Task: estimate the PBEsol result for a Pb substitutional on Sn in cubic Fe3SnC (iron tin carbide) (Pm-3m) (substituted fraction x = 1/8).
Answer: N(E) within ~0.4 eV of EF 1.108 states/eV per atom, electron spin polarization in an energy window around EF -0.14 %, net spin magnetization integrated over the cell 0.262 μ_B and max. atomic spin moment ms 0.244 μ_B

Task: estimate the r2SCAN+SOC result for a neutral missing Pd atom (site 5 of 5) in tetragonal Hf-Pd-Ag compound HfPd14Ag (P4/mmm) (supercell size: 32 atoms).
Answer: N(E) within ~0.4 eV of EF 1.021 states/eV per atom

Task: estimate the PBEsol result for monoclinic HfTi3N4 (hafnium titanium nitride) (C2/m).
Answer: N(E) within ~0.4 eV of EF 0.401 states/eV per atom

Task: estimate the PBEsol result for N substituting for O in PbFCl-type EuOCl (P4/nmm) (1 in 8).
Answer: N(E) within ~0.4 eV of EF 1.712 states/eV per atom, electron spin polarization in an energy window around EF 99.96 %, net spin magnetization integrated over the cell 47 μ_B and max. atomic spin moment ms 6.105 μ_B

Task: estimate the HSE06 result for a P substitutional on N in hexagonal Ta5MoN6 (tantalum molybdenum nitride) (P-6) (x_P = 5.56%).
Answer: N(E) within ~0.4 eV of EF 0.219 states/eV per atom

Task: estimate the HSE06 result for Ga substituting for In in PtIn2 (Fm-3m) (6.25% Ga).
Answer: N(E) within ~0.4 eV of EF 0.365 states/eV per atom

Q: What does r2SCAN-L give for an As substitutional on S (next to 1 Mg and 3 Mn) in rhombohedral Mg2CrMn3S8 (magnesium chromium manganese sulfide) (R-3m) (substituted fraction x = 1/16)?
A: The N(E) within ~0.4 eV of EF is 0.318 states/eV per atom, the electron spin polarization in an energy window around EF is 95.07 %, the net spin magnetization integrated over the cell is 29 μ_B and the max. atomic spin moment ms is 3.892 μ_B.

Q: What does PBEsol give for a neutral missing N atom (next to 1 Cr, 4 Nb and 1 Ta) in tetragonal Ta2NbCr5N4 (tantalum niobium chromium nitride) (P4mm) (supercell size: 48 atoms) (remark: doubtful)?
A: The N(E) within ~0.4 eV of EF is 0.454 states/eV per atom, the electron spin polarization in an energy window around EF is 10.39 %, the net spin magnetization integrated over the cell is 7.64 μ_B and the max. atomic spin moment ms is 2.022 μ_B.

Q: What does HSE06 give for Cd substituting for Hg in Rb2NaHgF6 (Fm-3m) (1 in 4) (remark: doubtful: the cells may differ in a second way, such as a distortion that only some of them made, so their differences needn't come from the stated change)?
A: The N(E) within ~0.4 eV of EF is 0.375 states/eV per atom.

Task: estimate the PBEsol result for Co3Al4 (C2/m).
Answer: N(E) within ~0.4 eV of EF 0.715 states/eV per atom

Q: What does LDA give for a Cd substitutional on Au (site 1 of 3) in tetragonal Ba-Sr-Au compound Ba4SrAu5 (P4/mmm) (x_Cd = 20%)?
A: The N(E) within ~0.4 eV of EF is 0.762 states/eV per atom.

Q: What does r2SCAN give for Mn2Rh6B (Fm-3m)?
A: The N(E) within ~0.4 eV of EF is 0.966 states/eV per atom, the electron spin polarization in an energy window around EF is 29.55 % and the max. atomic spin moment ms is 4.145 μ_B.

Q: What does r2SCAN give for a Zn substitutional on Ag in cubic La-Pt-Ag compound LaPt4Ag (F-43m) (substituted fraction x = 1/8)?
A: The N(E) within ~0.4 eV of EF is 0.530 states/eV per atom.

Q: What does r2SCAN give for a neutral Co vacancy in Ru2CoNiAl4 (P4/mmm) (32-atom cell) (remark: doubtful: the average over energy may be far from the value at the Fermi level itself, and can even change the other way)?
A: The N(E) within ~0.4 eV of EF is 0.300 states/eV per atom.

Task: estimate the r2SCAN+SOC result for Sr2MgPd4Sb3 (P-4m2).
Answer: N(E) within ~0.4 eV of EF 0.404 states/eV per atom

Q: What does r2SCAN give for orthorhombic Nb-V-W compound NbV2W9 (Immm) (remark: doubtful: the average over energy may be far from the value at the Fermi level itself, and can even change the other way)?
A: The N(E) within ~0.4 eV of EF is 0.426 states/eV per atom.

Task: estimate the LDA result for a Cu substitutional on Pt in a sheet of PtPdTe3S (substituted fraction x = 1/4).
Answer: N(E) within ~0.4 eV of EF 0.438 states/eV per atom

Q: What does PBEsol+SOC give for Ir3Si (I4/mcm)?
A: The N(E) within ~0.4 eV of EF is 0.618 states/eV per atom.

Task: estimate the r2SCAN result for neutral antisite Au on the Zn sublattice in hexagonal Ca-Au-Zn compound CaAu6Zn6 (P6/mmm) (supercell size: 39 atoms).
Answer: N(E) within ~0.4 eV of EF 0.315 states/eV per atom

Task: estimate the HSE06 result for Hf substituting for Zr in ZrNi4P2 (P42/mnm) (1 in 4) (remark: doubtful: the average over energy may be far from the value at the Fermi level itself, and can even change the other way).
Answer: N(E) within ~0.4 eV of EF 0.478 states/eV per atom

Q: What does HSEsol give for hexagonal Hf2S (hafnium sulfide) (P63/mmc)?
A: The N(E) within ~0.4 eV of EF is 0.317 states/eV per atom.

Q: What does PBEsol give for a La substitutional on U in cubic U-Ir compound UIr2 (Fd-3m) (substituted fraction x = 1/8)?
A: The N(E) within ~0.4 eV of EF is 1.651 states/eV per atom, the electron spin polarization in an energy window around EF is 33.30 % and the max. atomic spin moment ms is 1.205 μ_B.

Q: What does LDA give for a Si substitutional on Al (site 1 of 3) in orthorhombic La-Sc-Al compound LaScAl4 (Pmma) (substituted fraction x = 1/16)?
A: The N(E) within ~0.4 eV of EF is 0.533 states/eV per atom.

Q: What does HSE06 give for a Ga substitutional on Al in tetragonal La-Ag-Al compound LaAg6Al2 (P4/mmm) (substituted fraction x = 1/8)?
A: The N(E) within ~0.4 eV of EF is 0.367 states/eV per atom.

Q: What does r2SCAN give for a Cl substitutional on N in trigonal Y9In3N2 (yttrium indium nitride) (P-3m1) (substituted fraction x = 1/4)?
A: The N(E) within ~0.4 eV of EF is 0.723 states/eV per atom.

Task: estimate the HSE06+D3(BJ) result for Sn4S4Te3Se (Pm).
Answer: N(E) within ~0.4 eV of EF 0.078 states/eV per atom

Task: estimate the PBEsol result for a N substitutional on C in hexagonal Zr2TiC (zirconium titanium carbide) (P-6m2) (substituted fraction x = 1/8) (remark: doubtful: the average over energy may be far from the value at the Fermi level itself, and can even change the other way).
Answer: N(E) within ~0.4 eV of EF 0.855 states/eV per atom

Task: estimate the TPSS result for a Ga substitutional on Ir in rutile-type IrO2 (substituted fraction x = 1/8).
Answer: N(E) within ~0.4 eV of EF 0.458 states/eV per atom

Q: What does HSE06 give for neutral antisite Sc on the vanadium sublattice in hexagonal ScV2B6 (scandium vanadium boride) (P6/mmm) (supercell size: 27 atoms)?
A: The N(E) within ~0.4 eV of EF is 0.190 states/eV per atom.

Task: estimate the HISS result for Mg substituting for Ti in ZrTi6Sb6 (P6/mmm) (1 in 12).
Answer: N(E) within ~0.4 eV of EF 0.316 states/eV per atom

Task: estimate the optB88-vdW result for a Mn substitutional on Mg (next to 4 Mg and 12 Zn) in trigonal Mg-Ir-Zn compound Mg3IrZn8 (P3m1) (substituted fraction x = 1/9).
Answer: N(E) within ~0.4 eV of EF 0.270 states/eV per atom, electron spin polarization in an energy window around EF -20.75 %, net spin magnetization integrated over the cell 2.171 μ_B and max. atomic spin moment ms 3.140 μ_B

Q: What does r2SCAN give for Pt2Sn (I4/mmm)?
A: The N(E) within ~0.4 eV of EF is 0.338 states/eV per atom.